Within transition-state theory on rev-vdW-DF2//r²SCAN+rVV10 (no better than guessing on published processes), the initial uptake of TiCl4 with no inhibitor on Co(0001) (clean) vs. a-TiO$_2$ (4.1 OH nm⁻²) (at 10 Pa precursor) (remark: this method missed its lab check on sticking probabilities; first steps on ideal surfaces, not a film's selectivity; one patch of a glass that a learned potential made; this approach missed its lab check on selectivity; uptake on Co(0001) may be too high; uptake on TiO2 may be too high) is found to have a log10 of the Co(0001)/TiO$_2$ uptake rate ratio at 150 °C of 0.0, a log10 of the Co(0001)/TiO$_2$ uptake rate ratio at 250 °C of 0.0 and a log10 of the Co(0001)/TiO$_2$ uptake rate ratio at 350 °C of 0.0.